Simulation summary

formula  symmetry  method  remark  enthalpy of mixing ΔH_mix from the Cm end members Ga3AlN4 and Ga3InN4 [meV/atom]
InAlGa6N8  Cm  LDA  doubtful: it includes the strain energy of another functional's geometry  5.444